Simulation summary

According to G0W0 with spin-orbit coupling, GaAlN2 [P3m1, trigonal] has a computed E_g of 4.69 eV.